Calculated properties

RPA gives B2 IrLu [Pm3̄m] (at the r²SCAN equilibrium geometry) a cohesive energy per atom of 6.55 eV per atom.
r2SCAN predicts that Ba3P3O10Cl [Pca21] has a cohesive energy per atom of 5.63 eV per atom.